{"formula": "PPdSc", "sg": "Pnma, no. 62", "xc": "r2SCAN", "bulk elastic modulus [GPa]": 146}
{"formula": "Mg₂NiO₈Ta₂", "sg": "C2/c, no. 15", "xc": "HSE06", "HSE06 BTE mean free path Λ50 at 50% thermal conductivity accumulation at room temperature [nm]": 34.2, "relative contribution of four-phonon processes to the scattering of heat-carrying modes at room temperature, from the Boltzmann transport equation with HSE06 [%]": 5.0}
{"formula": "Na2MgGeO4", "sg": "Pc", "xc": "HSE06", "net spin moment [μB per atom]": 0.0}
{"formula": "AsBr₂Rb₅S₄(011) surface", "sg": "Amm2, no. 38", "xc": "r²SCAN+rVV10", "surface energy per unit area [J m⁻²]": 0.2}